| Formula | Space group | Case | Functional | Remark | Result | measured |
|---|---|---|---|---|---|---|
| Sc7BCl12 | R-3, #148 | Ti_Sc center (next to 6 Cl), 1 out of 14 | MACE-MPA-0 (machine-learned potential) | - | substitution energy E_sub 1.3 eV | - |
| Ir5WV4 (110) surface | P4/mmm, #123 | film thickness 3.9 Å | DFT (PBEsol) | doubtful | electronic DOS in a window of about ±0.2 eV centered on the Fermi energy 1.270 states/eV per atom | - |
| Y4Hf3O12 | P-1 | - | r2SCAN-L | doubtful | mh* (harmonic average over directions) 2.094 m₀ | - |
| Co2RhSc3Ge3 (010) surface | Amm2, #38 | film thickness 22.1 Å | HISS | - | calculated bandgap 0.0 eV | - |
| Al2La3 | P4/mbm, #127 | - | PET-OMat-S (machine-learned potential) | - | GH 16.83 GPa; Young's modulus (Voigt–Reuss–Hill average) 44.67 GPa; second-order elastic constant C11 55.39 GPa; second-order elastic constant C12 44.00 GPa; second-order elastic constant C13 29.89 GPa; second-order elastic constant C33 70.25 GPa | - |
| ordered In0.5Ga0.5Se | P-6m2, #187 | S_Se center (site 2 of 4), 1 out of 24 | DD-r2SCANH | - | calculated largest energy gap near the Fermi level 1.614 eV; calculated HOMO-LUMO energy gap ΔEHL 1.614 eV | - |
| anticotunnite lithium sulfide (010) surface | - | film thickness 7.5 Å | DFT (PBEsol) | - | surface energy per unit area 0.6 J m-2 | - |
| CoTi2 | Fd-3m, #227 | - | DFT (LDA) | - | electronic DOS in a window of about ±0.4 eV centered on the Fermi energy 1.325 states/eV per atom | - |
| SnHf2 (001) surface | I4/mmm, #139 | film thickness 14.4 Å | mBEEF | - | vacuum work function 3.9 eV | - |
| Ni3PdCa2As4 | P-4m2, #115 | In_Pd center, 1 out of 4 | DFT (PBEsol) | - | electronic DOS in a window of about ±0.4 eV centered on the Fermi energy 0.450 states/eV per atom | - |
| KH3Cu2S2O10 | C2/m | neutral O vacancy (site 4 of 4), 36-atom cell, from the pure elements | r2SCAN+D4 | doubtful: it includes the strain energy of another functional's geometry | energy of formation 3.1 eV | - |
| SnGa2MgAs4 | I-42m, #121 | Tl_Ga center, 1 out of 8 | mBEEF | - | calculated largest energy gap near the Fermi level 0.616 eV; calculated HOMO-LUMO energy gap ΔEHL 0.616 eV | - |
| ordered Cd0.8Hg0.2S | Imm2, #44 | - | DFT (PBEsol) | - | average volume per atom 25 Å3/atom | - |
| Pt3In8Ga | Pm-3m | (111) surface, 11.1 Å film | MS-PBEl | - | vacuum work function 4.0 eV | - |
| Fe2GdB2 (101) surface | I4/mmm, #139 | film thickness 13.4 Å | hybrid DFT (HSE06) | doubtful: it includes the strain energy of another functional's geometry | surface energy per unit area 1.4 J m-2 | - |
| RuTa3 (110) surface | Fm-3m, #225 | film thickness 9.0 Å | DFT (r2SCAN) | - | average distance from each atom to its closest neighbor 2.695 Å; vertical distance between the film's topmost and bottommost nuclei 7.020 Å; minimum interatomic distance 2.627 Å | - |
| NiCo5 | Pm, #6 | - | DFT (PBEsol) | doubtful: it relaxed to a cell whose proportions differ from the given one's by over 8% | R(589 nm) 72.31 %; index of refraction n for 589 nm light 3.183; absorption index k at 589 nm 5.337; index of refraction n for 193 nm light 1.558; absorption index k at 193 nm 2.183 | - |
| Y5HfP6 | C2/m | - | hybrid DFT (HSE06) | - | electronic DOS in a window of about ±0.4 eV centered on the Fermi energy 0.140 states/eV per atom | - |
| L12 FePd3 | Pm-3m | - | DFT (r2SCAN) | - | cell parameter a 3.860 Å; crystallographic density Dx 10.83 g/cm^3; average distance from each atom to its closest neighbor 2.730 Å; minimum interatomic distance 2.730 Å | a = 3.851 Å (cP4, L1_2 type) |
| AuTlSe | C2/m, #12 | P_Se center, 1 out of 12 | DFT (PBEsol) | - | electronic DOS in a window of about ±0.4 eV centered on the Fermi energy 0.208 states/eV per atom | - |
| Sn2CuAu2Ni (001) surface | Immm, #71 | film thickness 12.7 Å | SCAN+rVV10 | doubtful | electronic DOS in a window of about ±0.2 eV centered on the Fermi energy 0.538 states/eV per atom | - |
| ZrSc2O | Cmmm, #65 | neutral V_Sc center, 36-atom supercell, elemental reference states | hybrid DFT (HSE06) | doubtful: it includes the strain energy of another functional's geometry | energy of formation 2.5 eV | - |
| Ag2GeS2Se (100) surface | Cmc2_1, #36 | film thickness 11.8 Å | DFT (PBEsol) | - | ionization energy 5.5 eV | - |
| HfSSe | P1, #1 | Sb_Se center (site 1 of 5), 1 out of 10 | r2SCAN+D3(BJ) | - | cell parameter a 3.671 Å; lattice parameter b 7.110 Å; length of lattice vector c 14.26 Å; average distance from the dopant site to its 3 nearest neighbors 2.908 Å; relative change in mean atomic volume 0.371 % | - |